First-principles data

amorphous In-Ga-Zn-O (In:Ga:Zn = 4:1:1), O atom (neighbours In at 2.07 Å (which has 5 O), In at 2.10 Å (5 O), In at 2.12 Å (4 O), In at 2.53 Å (6 O); 2.79 Å from the defect) at an O vacancy holding two H (charge 0; as two H on metals; the missing O was bonded to 4 In; nearest metals In at 2.2 Å, In at 2.2 Å, In at 2.2 Å, In at 2.3 Å and In at 3.7 Å) by HSE06 ΔSCF on r2SCAN geometries (remark: not checked against measurements; a learned potential made the glass; includes a lasting rearrangement of the glass) => O 1s XPS binding energy shift vs. the mean over O atoms in the defect-free film -0.02 eV
Ru substituting for Al at the Σ3 (111)[1-10] symmetric tilt grain boundary in CsCl-type RhAl, substituting on the most compressed Al site, one solute atom per 0.61 nm² by r2SCAN meta-GGA (remark: not checked against measurements) => solute segregation energy, referenced to a substitutional site in bulk RhAl (negative values favour segregation) -0.12 eV
(0001) surface of β-Si3N4 bearing 6.0 NH2 and 6.0 NH per square nanometer, band of the antisymmetric Si-N stretch of NH bonded to two Si (one mode per cell) at the reacting site after the step N-H* + SiMe3(NMe2) → N-SiMe2(NMe2)* + CH4, lateral cell size 1.5 nm² by rev-vdW-DF2 (remark: such values missed their lab check in r2SCAN+rVV10; the product may have lower forms) => harmonic frequency 954 1/cm
La2Pd2Pb (P4/mbm), r2SCAN-relaxed structure by r2SCAN+SOC + Boltzmann transport with a constant relaxation time (remark: the same calculation in r2SCAN missed its lab check on Hall coefficients for a constant mean free path; the mean Hall coefficient's sign depends on the scattering that is assumed) => ordinary low-field Hall coefficient RH for B ∥ a at 295 K (negative for electrons) 1.73 ×10⁻¹⁰ m³/C, normal Hall coefficient at 295 K in a weak magnetic field parallel to c (negative for n-type conduction) -1.10 ×10⁻¹⁰ m³/C, low-field ordinary Hall constant at 295 K, averaged over field directions (positive if hole-like) 0.789 ×10⁻¹⁰ m³/C
gas-phase ion-pair formation e⁻ + CuCp(CNMe) → CuCp⁺ + CNMe⁻ (as loosely held pieces) + e⁻, CNMe: methyl isocyanide by PBE0-D3(BJ)//ωB97X-D3(BJ) (remark: not checked against measurements) => reaction threshold energy from thermochemistry at 0 K 10.02 eV
gas-phase reaction ZrCl3(OiPr) → ZrCl2(OiPr) + Cl by CCSD(T)//PBE0-D3(BJ) (remark: not checked against measurements) => bond strength as the dissociation enthalpy at T = 298 K 481.2 kJ/mol
the gas-phase reaction IrCp(C4H6) → IrCp + butadiene, C4H6: butadiene by a collision-limit estimate on CCSD(T)//PBE0-D3(BJ) (remark: not checked against measurements) => log10(k∞,max/s⁻¹) at 200 °C -30.4, log10(k∞,max/s⁻¹) at 300 °C -21.5, log10(k∞,max/s⁻¹) at 400 °C -15.2
two-atom system of uncharged Mg and Sn in free space, energies in the center-of-mass system, classical scattering by the repulsive branch of the lowest state identified by scalar-relativistic MP2 (remark: not checked against measurements) => transport cross section at 100 eV 3.76 Å²
the aqueous cleavage of the Si-O bond of Si(OH)3-OGa(OH)2(H2O) (a cluster model of a silicate of Ga) by H3PO4, 3 further explicit waters, etchant at 1 mol/L, associative path by ωB97M-V/SMD//B3LYP-D4 (remark: this method missed its lab check; the metal has fewer neighbors than in many solids, so may react far more easily than its film; the metal may hold too few waters; forms with a further bridge, which can be much lower, were left out) => ΔE‡_elec(gas) contribution to ΔG‡ (25 °C) 79.5 kJ/mol, continuum solvation contribution to the Gibbs energy of activation at 25 °C -6.9 kJ/mol, ZPE correction to the activation free energy at 25 °C -11.4 kJ/mol, finite-temperature enthalpy correction to the Gibbs free energy barrier (without ZPVE) at 25 °C -4.1 kJ/mol, entropy term (-TΔS) of the free energy barrier at 25 °C 8.9 kJ/mol
SiH2 adsorbed on Rh(111) by optB88-vdW//rev-vdW-DF2 (remark: the same calculation in rev-vdW-DF2 missed its lab check; a bond is so stretched that an adsorbate may be little more than its pieces; some starts fell apart, so it may be short-lived) => formation energy relative to SiH4(g) and H2(g) -1.59 eV
thermal ALD of Ru on Ru(0001) using Ru(p-cymene)(CHD) and O3, doses: 10 Pa for 2 s then 100 Pa for 10 s, with 5 s purges, chd: 1,3-cyclohexadiene, cymene: p-cymene by a mean-field microkinetic model on r2SCAN+rVV10//rev-vdW-DF2 (worse than guessing on published processes) (remark: this model missed its lab check; the model has no sink for the precursor's carbon, so any that stays limits growth; no sign that the precursor is stable) => upper bound of the ALD temperature window, 50–400 °C scan 400 °C
pseudomorphic Rh on Pt(110) by r2SCAN+rVV10 => lattice mismatch strain with respect to the film's own fcc (110) (positive for a film in tension) 3.6 %